Calculated properties

## Mg6MnO8 (space group Fm-3m), neutral O vacancy (5-fold site), 30-atom cell, from the pure elements
LDA results
remark: doubtful: it includes the strain energy of another functional's geometry
defect formation energy: 5.95 eV

## BaNiGe (space group Cmce), (001) face, 15.4 Å thick layer
optPBE-vdW results
DOS near EF (about ±0.2 eV): 0.894 states/eV per atom

## LaBS3 (space group P21/m), (100) face, 20.1 Å thick layer
HSE06 results
CBM depth below vacuum: 3.63 eV

## gallium monosulfide (space group Pnnm), (100) face, 10.4 Å thick layer
HISS results
remark: doubtful: it includes the strain energy of another functional's geometry
γ_surf: 0.21 J m-2

## VNi2Ge, film, in (010) orientation,, ~8 Å thick, indexed on the ordered crystal's axes, outermost Ni replaced by Pt
HSE06 results
calculated energy gap: 0.00 eV

## Rh3Cu (space group I4/mmm), nickel atom occupying a copper lattice site (Ni_Cu), substituted fraction x = 1/8
r²SCAN results
DOS near EF (about ±0.4 eV): 1.198 states/eV per atom

## Sn2Si5C (space group Pm)
N12 results
DOS near EF (about ±0.4 eV): 0.148 states/eV per atom

## Al4PAs3 (space group P-4m2), Cd substituting for Al (next to 4 As), 1 in 16
HSE06 results
calculated widest gap in the density of states around EF: 1.559 eV
calculated occupied-unoccupied gap: 0.000 eV